Q: What does HISS give for a Si dangling bond (backed by two N and one O) with added S near the interface of SiO2 on Si3N4 (0.7 Å into the a-Si3N4 from interface 2) (remark: one site in one model; its depth differs with its charge; the site was built around H, so may be tight; a lower structure may be missing; the passivant also bonds to other atoms; a nearby site is lower; a lower state of another sort isn't counted; not checked against measurements)?
A: The S binding energy at fixed charge state q = +1 (free-atom reference, positive = bound) is 0.98 eV and the binding energy of S relative to a free S atom (positive if bound), Fermi level at the VBM of amorphous Si3N4 is 0.98 eV.